{"formula": "thallium oxychloride (TlOCl)", "sg": "P4/nmm, #129", "xc": "optB86b-vdW", "density [g/cm³]": 8.12, "energy above competing phases [meV/atom]": 75, "states at Fermi level [per eV per atom]": 0.12}
{"formula": "Ti2FeZnO6", "sg": "P1, #1", "xc": "r2SCAN+U", "remark": "the magnetic order is undecided", "net moment [μB/atom]": 0.0}
{"formula": "PtCsO2", "sg": "C2/m, #12", "xc": "r2SCAN", "largest atomic moment [μB]": 0.26, "magnetisation [T]": 0.00, "lead of parallel spins over the best other order [meV per magnetic atom]": -17}
{"formula": "Mo2Cs3Br9", "sg": "R3m, #160", "xc": "r2SCAN+rVV10", "largest atomic moment [μB]": 2.12, "magnetisation [T]": 0.15}